* Hf8Ir2AgAu in I4/mmm: PET-MAD-S 1.6 (machine-learned potential) V/N 20 Å^3/atom
* TiPd7 in Fm-3m, +3% biaxial strain in the (001) plane: EAM (force field) V/N 15 Å^3/atom
* orthorhombic MgCd5HfO8 in Immm, #71: r²SCAN V/N 13 Å^3/atom
* CoCu2Sn2 in P-6m2: PET-OMat-S (machine-learned potential) V/N 17 Å^3/atom
* tetragonal Zr2TiSb in P4/mmm, #123: r2SCAN+D3(BJ)-ATM V/N 20 Å^3/atom
* rhombohedral Mn4HgSTe4 in R3m, #160: GGA-PBEsol (remark: not the ground state) V/N 29 Å^3/atom
* HHgCl3 in P-1: r2SCAN+D3(BJ) V/N 25 Å^3/atom
* Cs2MgPbSe4 in I-42m: GGA-PBEsol V/N 32 Å^3/atom